Simulation summary

Compound; Space group; Case; Theory; Result
AgCuO2; C2/m; -; r²SCAN; "density of electronic states g(E) within roughly 0.2 eV on either side of the Fermi level 0.208 states/eV per atom; mean Fermi velocity ⟨vF⟩ 1.876 10⁵ m/s"
CoNb2Ni3; R-3m; at 10 GPa; LDA; density of electronic states g(E) within roughly 0.2 eV on either side of the Fermi level 1.467 states/eV per atom